Calculated properties

transition-state theory on r2SCAN+rVV10 predicts that one NH3 molecule in As2Se3 (amorphous) (remark: not checked against measurements; a learned potential made the glass; uncertain by an order of magnitude or more; a real film may be far more permeable; in some cells one of the path's saddles is unconfirmed, so the barrier may be too low, or a lower path may be missing) has a log10 of the permeability coefficient in mol/(m·s·Pa) at infinite dilution and 200 °C, median over 5 simulation cells of -20.0 and a log10 of the permeability coefficient in mol/(m·s·Pa) at infinite dilution and 400 °C, median over 5 simulation cells of -18.4.